Relaxed structures from a DFT study of AlH(CH3)I adsorbed on Al/Cu-terminated θ-CuAl2(101)

They can include metastable forms and reference structures, such as a clean host or a free molecule. Learned potentials proposed many of the starting structures, and made any amorphous part.

A slab (Al49CCu24H4I), relaxed in rev-vdW-DF2 with the first 30 atoms held:
79
Lattice="12.0884 0 0 -3.0221 11.6434 0 0 0 25" pbc="T T F"
Al 3.979 2.763 6
Al 10.023 2.763 6
Al 0.957 6.644 6
Al 7.001 6.644 6
Al -2.065 10.525 6
Al 3.979 10.525 6
Cu 0 1.254 6.348
Cu 6.044 1.254 6.348
Cu 3.022 5.135 6.348
Cu 9.066 5.135 6.348
Cu 0 9.016 6.348
Cu 6.044 9.016 6.348
Al 0.957 3.626 6.696
Al 7.001 3.626 6.696
Al 3.979 7.507 6.696
Al 10.023 7.507 6.696
Al 0.957 11.388 6.696
Al 7.001 11.388 6.696
Al 2.065 1.235 7.896
Al 8.11 1.235 7.896
Al -0.957 5.116 7.896
Al 5.088 5.116 7.896
Al 2.065 8.997 7.896
Al 8.11 8.997 7.896
Cu 3.022 3.607 8.244
Cu 9.066 3.607 8.244
Cu 0 7.488 8.244
Cu 6.044 7.488 8.244
Cu 3.022 11.369 8.244
Cu 9.066 11.369 8.244
Al 5.054 2.064 8.583
Al 11.094 2.078 8.59
Al 2.046 5.967 8.597
Al 8.098 5.975 8.58
Al -0.978 9.84 8.587
Al 5.064 9.841 8.577
Al 0.948 3.561 9.748
Al 6.97 3.611 9.682
Al 10.035 7.452 9.743
Al 7.017 11.315 9.715
Al 4.008 7.453 9.756
Al 0.963 11.318 9.762
Cu 2.978 2.028 10.136
Cu -0.033 5.908 10.132
Cu 3.005 9.788 10.147
Cu 9.049 9.799 10.14
Cu 9.029 2.068 10.179
Cu 6.056 5.934 10.163
Al 0.961 0.474 10.505
Al 7.01 0.458 10.512
Al 3.944 4.375 10.468
Al 0.963 8.243 10.501
Al 7.039 8.21 10.543
Al 9.918 4.435 10.586
Al 5.002 1.96 11.615
Al 11.102 2.002 11.589
Al 5.051 9.715 11.635
Al -0.994 9.755 11.649
Al 1.98 5.873 11.669
Al 8.016 5.904 11.923
Cu 3.028 0.414 12.036
Cu 9.107 0.371 11.957
Cu 0 4.301 12.022
Cu 5.948 4.262 11.965
Cu 3.036 8.173 12.038
Cu 9.121 8.204 12.03
Al 7.677 2.591 12.216
Al 1.649 2.512 12.343
Al 4.63 6.343 12.325
Al -1.286 6.46 12.322
Al 1.661 10.269 12.346
Al 7.714 10.248 12.351
H 7.916 5.886 13.753
Al 6.694 4.764 14.176
I 8.504 2.642 14.79
C 5.857 5.083 15.919
H 5.285 6.024 15.904
H 5.16 4.267 16.164
H 6.611 5.144 16.718

A slab (Al49CCu24H4I), relaxed in rev-vdW-DF2 with the first 30 atoms held:
79
Lattice="12.0884 0 0 -3.0221 11.6434 0 0 0 25" pbc="T T F"
Al 3.979 2.763 6
Al 10.023 2.763 6
Al 0.957 6.644 6
Al 7.001 6.644 6
Al -2.065 10.525 6
Al 3.979 10.525 6
Cu 0 1.254 6.348
Cu 6.044 1.254 6.348
Cu 3.022 5.135 6.348
Cu 9.066 5.135 6.348
Cu 0 9.016 6.348
Cu 6.044 9.016 6.348
Al 0.957 3.626 6.696
Al 7.001 3.626 6.696
Al 3.979 7.507 6.696
Al 10.023 7.507 6.696
Al 0.957 11.388 6.696
Al 7.001 11.388 6.696
Al 2.065 1.235 7.896
Al 8.11 1.235 7.896
Al -0.957 5.116 7.896
Al 5.088 5.116 7.896
Al 2.065 8.997 7.896
Al 8.11 8.997 7.896
Cu 3.022 3.607 8.244
Cu 9.066 3.607 8.244
Cu 0 7.488 8.244
Cu 6.044 7.488 8.244
Cu 3.022 11.369 8.244
Cu 9.066 11.369 8.244
Al 5.064 2.08 8.583
Al 11.119 2.088 8.586
Al 8.064 5.936 8.574
Al 2.041 5.961 8.593
Al -0.966 9.86 8.573
Al 5.075 9.854 8.587
Al 9.966 7.48 9.648
Al 7.019 11.34 9.746
Al 0.968 3.56 9.755
Al 7.007 3.551 9.751
Al 4.001 7.448 9.753
Al 0.97 11.336 9.757
Cu 9.056 2.049 10.14
Cu -0.028 5.917 10.148
Cu 3.019 9.807 10.142
Cu 9.053 9.82 10.136
Cu 2.998 2.034 10.152
Cu 6.052 5.918 10.189
Al 0.956 0.508 10.498
Al 7.026 0.488 10.496
Al 3.985 4.347 10.497
Al 7.026 8.228 10.511
Al 0.984 8.28 10.482
Al 9.959 4.446 10.578
Al 11.089 2.007 11.62
Al 2.057 5.896 11.583
Al 5.054 9.748 11.644
Al -0.988 9.788 11.637
Al 5.031 1.946 11.659
Al 8.037 5.853 11.814
Cu 3.036 0.408 12.04
Cu 9.1 0.423 12.027
Cu 6.004 4.245 12.018
Cu 0.028 4.305 12.034
Cu 3.052 8.198 12.028
Cu 9.093 8.259 11.997
Al -1.042 6.874 12.145
Al 7.701 2.5 12.334
Al 4.684 6.401 12.335
Al 1.708 10.311 12.35
Al 7.69 10.26 12.344
Al 1.656 2.481 12.364
H 7.921 5.823 13.628
Al 8.805 7.22 14.105
I -0.896 5.652 14.599
C 8.328 7.857 15.893
H 7.327 8.315 15.863
H 9.04 8.622 16.235
H 8.315 7.036 16.624

A slab (Al49CCu24H4I), relaxed in rev-vdW-DF2 with the first 30 atoms held:
79
Lattice="12.0884 0 0 -3.0221 11.6434 0 0 0 25" pbc="T T F"
Al 3.979 2.763 6
Al 10.023 2.763 6
Al 0.957 6.644 6
Al 7.001 6.644 6
Al -2.065 10.525 6
Al 3.979 10.525 6
Cu 0 1.254 6.348
Cu 6.044 1.254 6.348
Cu 3.022 5.135 6.348
Cu 9.066 5.135 6.348
Cu 0 9.016 6.348
Cu 6.044 9.016 6.348
Al 0.957 3.626 6.696
Al 7.001 3.626 6.696
Al 3.979 7.507 6.696
Al 10.023 7.507 6.696
Al 0.957 11.388 6.696
Al 7.001 11.388 6.696
Al 2.065 1.235 7.896
Al 8.11 1.235 7.896
Al -0.957 5.116 7.896
Al 5.088 5.116 7.896
Al 2.065 8.997 7.896
Al 8.11 8.997 7.896
Cu 3.022 3.607 8.244
Cu 9.066 3.607 8.244
Cu 0 7.488 8.244
Cu 6.044 7.488 8.244
Cu 3.022 11.369 8.244
Cu 9.066 11.369 8.244
Al 5.066 2.075 8.585
Al 11.125 2.095 8.586
Al 2.057 5.953 8.586
Al 8.079 5.951 8.568
Al -0.98 9.849 8.59
Al 5.082 9.848 8.612
Al 7.019 3.556 9.735
Al 10.028 7.439 9.724
Al 3.968 7.463 9.72
Al 7.013 11.371 9.732
Al 0.983 3.554 9.768
Al 0.965 11.329 9.759
Cu 3.019 2.042 10.149
Cu 9.054 2.042 10.136
Cu 0.015 5.91 10.128
Cu 2.995 9.811 10.135
Cu 6.022 5.935 10.178
Cu 9.028 9.82 10.173
Al 0.969 0.503 10.511
Al 7.004 0.505 10.493
Al 10.078 4.33 10.501
Al 3.981 4.383 10.534
Al 0.963 8.255 10.5
Al 6.989 8.252 10.493
Al 8.106 5.833 11.563
Al -1.004 9.755 11.636
Al 5.04 1.982 11.668
Al 11.084 1.976 11.672
Al 2.053 5.895 11.68
Al 4.988 9.761 11.664
Cu 3.042 0.414 12.037
Cu 9.084 0.422 12
Cu 0.047 4.303 12.037
Cu 6.078 4.282 11.992
Cu 9.113 8.136 11.961
Cu 3.015 8.194 12.015
Al 7.714 2.499 12.349
Al -1.296 6.409 12.292
Al 4.788 6.559 12.322
Al 1.665 2.498 12.354
Al 7.612 10.211 12.363
Al 1.659 10.269 12.355
H 7.566 9.854 14.089
Al 8.386 8.293 14.23
I 6.171 6.876 14.846
H -1.756 9.068 15.686
C 9.506 8.354 15.837
H 9.946 7.365 16.037
H 8.937 8.664 16.726

A slab (Al49CCu24H4I), relaxed in rev-vdW-DF2 with the first 30 atoms held:
79
Lattice="12.0884 0 0 -3.0221 11.6434 0 0 0 25" pbc="T T F"
Al 3.979 2.763 6
Al 10.023 2.763 6
Al 0.957 6.644 6
Al 7.001 6.644 6
Al -2.065 10.525 6
Al 3.979 10.525 6
Cu 0 1.254 6.348
Cu 6.044 1.254 6.348
Cu 3.022 5.135 6.348
Cu 9.066 5.135 6.348
Cu 0 9.016 6.348
Cu 6.044 9.016 6.348
Al 0.957 3.626 6.696
Al 7.001 3.626 6.696
Al 3.979 7.507 6.696
Al 10.023 7.507 6.696
Al 0.957 11.388 6.696
Al 7.001 11.388 6.696
Al 2.065 1.235 7.896
Al 8.11 1.235 7.896
Al -0.957 5.116 7.896
Al 5.088 5.116 7.896
Al 2.065 8.997 7.896
Al 8.11 8.997 7.896
Cu 3.022 3.607 8.244
Cu 9.066 3.607 8.244
Cu 0 7.488 8.244
Cu 6.044 7.488 8.244
Cu 3.022 11.369 8.244
Cu 9.066 11.369 8.244
Al 5.079 2.1 8.572
Al 11.117 2.088 8.587
Al 2.047 5.963 8.583
Al 8.083 5.959 8.582
Al -0.997 9.821 8.578
Al 5.061 9.841 8.593
Al 0.909 11.377 9.647
Al 0.971 3.578 9.744
Al 3.992 7.431 9.736
Al 10.027 7.432 9.75
Al 7.015 3.572 9.759
Al 7.021 11.325 9.753
Cu 9.058 2.04 10.141
Cu 3.003 2.059 10.133
Cu -0.015 5.927 10.144
Cu 6.021 5.913 10.15
Cu 2.992 9.796 10.152
Cu 9.076 9.797 10.191
Al 0.979 0.465 10.507
Al 7.012 0.505 10.495
Al 3.981 4.38 10.5
Al 10.045 4.363 10.497
Al 7.002 8.23 10.496
Al 0.883 8.305 10.578
Al 5.052 2.007 11.637
Al 11.091 1.98 11.643
Al 2.02 5.871 11.623
Al 5.067 9.768 11.592
Al 8.049 5.823 11.658
Al -1.049 9.739 11.833
Cu 9.088 0.428 12.024
Cu 3.047 0.501 11.995
Cu 0.027 4.296 12.028
Cu 6.055 4.285 12.039
Cu 9.022 8.121 12.017
Cu 3.056 8.159 12.001
Al 1.826 10.571 12.15
Al 1.645 2.497 12.34
Al 7.729 2.528 12.345
Al -1.376 6.37 12.337
Al 7.692 10.27 12.332
Al 4.679 6.356 12.363
H -1.226 9.761 13.637
Al -0.344 11.161 14.122
I 2.001 9.604 14.695
H 1.123 0.648 15.792
C 2.123 0.193 15.872
H 2.821 0.968 16.226
H -0.938 11.032 16.621

A slab (Al49CCu24H4I), relaxed in rev-vdW-DF2 with the first 30 atoms held:
79
Lattice="12.0884 0 0 -3.0221 11.6434 0 0 0 25" pbc="T T F"
Al 3.979 2.763 6
Al 10.023 2.763 6
Al 0.957 6.644 6
Al 7.001 6.644 6
Al -2.065 10.525 6
Al 3.979 10.525 6
Cu 0 1.254 6.348
Cu 6.044 1.254 6.348
Cu 3.022 5.135 6.348
Cu 9.066 5.135 6.348
Cu 0 9.016 6.348
Cu 6.044 9.016 6.348
Al 0.957 3.626 6.696
Al 7.001 3.626 6.696
Al 3.979 7.507 6.696
Al 10.023 7.507 6.696
Al 0.957 11.388 6.696
Al 7.001 11.388 6.696
Al 2.065 1.235 7.896
Al 8.11 1.235 7.896
Al -0.957 5.116 7.896
Al 5.088 5.116 7.896
Al 2.065 8.997 7.896
Al 8.11 8.997 7.896
Cu 3.022 3.607 8.244
Cu 9.066 3.607 8.244
Cu 0 7.488 8.244
Cu 6.044 7.488 8.244
Cu 3.022 11.369 8.244
Cu 9.066 11.369 8.244
Al 5.082 2.1 8.573
Al 11.111 2.082 8.586
Al 2.037 5.949 8.575
Al 8.088 5.964 8.587
Al -0.978 9.836 8.599
Al 5.054 9.839 8.589
Al 0.966 3.572 9.743
Al 3.993 7.422 9.709
Al 7.006 11.321 9.743
Al 0.945 11.381 9.693
Al 7.019 3.569 9.76
Al 10.036 7.436 9.761
Cu 9.054 2.035 10.145
Cu 2.999 2.061 10.114
Cu 6.029 5.912 10.147
Cu -0.021 5.908 10.151
Cu 2.989 9.804 10.165
Cu 9.063 9.8 10.177
Al 0.972 0.486 10.493
Al 7.001 0.496 10.506
Al 3.984 4.37 10.502
Al 10.035 4.354 10.502
Al 7.002 8.236 10.501
Al 0.904 8.229 10.55
Al 5.034 2.005 11.629
Al 2.016 5.835 11.642
Al 5.047 9.745 11.622
Al 11.082 1.97 11.655
Al 8.052 5.84 11.66
Al -1.062 9.786 11.793
Cu 3.062 8.116 11.945
Cu 9.074 0.414 12.024
Cu 3.046 0.489 11.971
Cu 0.02 4.276 12.039
Cu 6.058 4.288 12.036
Cu 9.055 8.143 12.02
Al 1.657 10.29 12.191
Al 1.659 2.492 12.346
Al 7.702 2.503 12.343
Al 7.685 10.27 12.328
Al -1.393 6.339 12.352
Al 4.687 6.359 12.355
H 1.788 10.313 13.901
Al 0.529 11.626 14.252
I -1.377 9.945 14.947
H 5.268 1.517 15.368
C 4.35 1.015 15.711
H 3.648 1.791 16.055
H 4.601 0.372 16.567
